According to HSE06+D3(BJ), an O dangling bond (backed by three Hf) with F in place of the O near the interface of amorphous HfO2 on monolayer MoS2 (2.0 Å into the amorphous HfO2 from interface 1) (remark: one site in one model; shallow levels aren't counted) has a stable net charge for a Fermi energy anywhere between the band edges of the MoS2 monolayer of 0.00 e.
At the TASK level, a near-interfacial H_i defect in the a-Al2O3/single-layer MoS2 heterostructure (0.4 Å into the amorphous Al2O3 from interface 1, bonded to 1 O at charge +1, bonded to 1 S at charge -1) (remark: one site in one model; shallow levels aren't counted) shows a stable net charge for a Fermi energy anywhere between the band edges of the MoS2 monolayer of 1 e.
According to TASK, an O-vacancy–2H complex near the interface of an amorphous SiO2 overlayer on monolayer MoS2 (1.8 Å into the amorphous SiO2 from interface 1) (remark: one site in one model; shallow levels aren't counted) has a stable net charge for a Fermi energy anywhere between the band edges of the MoS2 monolayer of 0.00 e.